Calculated properties

Cu2NiTeO6 [I212121]
functional: r2SCAN+U
density: 6.24 g/cm³
energy above competing phases: 15 meV/atom